DFT results

According to r2SCAN meta-GGA, CdGaSbTe (space group No. 31) has a modulus of rigidity of 22 GPa and a Young's modulus of elasticity of 57 GPa.
According to r2SCAN meta-GGA, AuAsSe (space group No. 62) has a modulus of rigidity of 11 GPa and a Young's modulus of elasticity of 32 GPa.
According to r2SCAN+rVV10, Co2Sn13 (space group No. 2) has a modulus of rigidity of 25 GPa and a Young's modulus of elasticity of 65 GPa.
According to r2SCAN meta-GGA, Ba24CuSn7O40 (space group No. 82) has a modulus of rigidity of 26 GPa and a Young's modulus of elasticity of 66 GPa.
According to r2SCAN meta-GGA, AgCuHgGeS4 (space group No. 82) has a modulus of rigidity of 22 GPa and a Young's modulus of elasticity of 59 GPa.
Experimentally, SrMoO4 (I41/a) has a shear modulus of 36.37 GPa (298 K, Hill average from single-crystal elastic constants, ultrasonic pulse) and a Young's modulus of 87 GPa. At the r2SCAN+U level, tetragonal SrMoO4 shows a modulus of rigidity of 36 GPa and a Young's modulus of elasticity of 92 GPa.
At the r2SCAN+rVV10 level, Tb4P3S (space group I4/mmm) shows a modulus of rigidity of 69 GPa and a Young's modulus of elasticity of 167 GPa.
At the r2SCAN meta-GGA level, MnIn8Ga7Al16O48 (space group No. 5) shows a modulus of rigidity of 64 GPa and a Young's modulus of elasticity of 164 GPa.
According to r2SCAN+rVV10, MgGe2O5 (space group P-1) has a modulus of rigidity of 93 GPa and a Young's modulus of elasticity of 235 GPa.
According to r2SCAN+rVV10, BaPb2H2(CO3)2 (space group No. 166) has a modulus of rigidity of 23 GPa and a Young's modulus of elasticity of 60 GPa.
According to r2SCAN meta-GGA, LaMgPdSi2 (space group No. 129) has a modulus of rigidity of 54 GPa and a Young's modulus of elasticity of 135 GPa.
According to r2SCAN meta-GGA, HfTe (space group No. 129) has a modulus of rigidity of 29 GPa and a Young's modulus of elasticity of 70 GPa.
According to r2SCAN meta-GGA, La3Re2O9 (space group No. 2) has a modulus of rigidity of 62 GPa and a Young's modulus of elasticity of 162 GPa.
At the r2SCAN meta-GGA level, Mo6AlGe (space group No. 115) shows a modulus of rigidity of 132 GPa and a Young's modulus of elasticity of 335 GPa.
At the r2SCAN meta-GGA level, LaMg2Ag4 (space group No. 139) shows a modulus of rigidity of 26 GPa and a Young's modulus of elasticity of 69 GPa.
At the r2SCAN meta-GGA level, GdMg2Ir (space group No. 63) shows a modulus of rigidity of 34 GPa and a Young's modulus of elasticity of 88 GPa.
According to r2SCAN meta-GGA, Mg4CuIn3 (space group P4/mmm) has a modulus of rigidity of 15 GPa and a Young's modulus of elasticity of 41 GPa.
At the r2SCAN meta-GGA level, YMn2GeSi (space group No. 107) shows a modulus of rigidity of 60 GPa and a Young's modulus of elasticity of 147 GPa.
At the DFT (PBEsol) level, Sc4As3Te (space group No. 65) shows a modulus of rigidity of 56 GPa and a Young's modulus of elasticity of 138 GPa.
At the r2SCAN meta-GGA level, Na2Zn(PO4)(OH) (space group No. 14) shows a modulus of rigidity of 25 GPa and a Young's modulus of elasticity of 65 GPa.
At the r2SCAN meta-GGA level, Er3Ni6Si2 (space group No. 229) shows a modulus of rigidity of 79 GPa and a Young's modulus of elasticity of 197 GPa.
At the r2SCAN meta-GGA level, ordered Ba0.125Sr0.875RhTeO6 (space group No. 5) shows a modulus of rigidity of 45 GPa and a Young's modulus of elasticity of 118 GPa.
According to r2SCAN meta-GGA, Cu2CdSiS4 (space group No. 31) has a modulus of rigidity of 31 GPa and a Young's modulus of elasticity of 82 GPa.
According to r2SCAN meta-GGA, Ag2CdSiSeS3 (space group No. 8) has a modulus of rigidity of 16 GPa and a Young's modulus of elasticity of 45 GPa.
According to r2SCAN meta-GGA, Pr2Rh5Sn4 (space group No. 69) has a modulus of rigidity of 43 GPa and a Young's modulus of elasticity of 114 GPa.
At the r2SCAN meta-GGA level, Ni4Cu3 (space group No. 166) shows a modulus of rigidity of 81 GPa and a Young's modulus of elasticity of 214 GPa.
According to r2SCAN meta-GGA, L10 NiZn has a modulus of rigidity of 70 GPa and a Young's modulus of elasticity of 186 GPa.
At the r2SCAN+rVV10 level, Mg3InN (space group No. 221) shows a modulus of rigidity of 52 GPa and a Young's modulus of elasticity of 127 GPa.
According to r2SCAN meta-GGA, KAgIn (space group No. 11) has a modulus of rigidity of 8 GPa and a Young's modulus of elasticity of 21 GPa.
At the r2SCAN+U level, YMoO3 (space group No. 62) shows a modulus of rigidity of 71 GPa and a Young's modulus of elasticity of 190 GPa.
According to r2SCAN+rVV10, Na8Si7O18 (space group No. 166) has a modulus of rigidity of 72 GPa and a Young's modulus of elasticity of 184 GPa.
At the r2SCAN+rVV10 level, LiBaAs (space group No. 187) shows a modulus of rigidity of 26 GPa and a Young's modulus of elasticity of 63 GPa.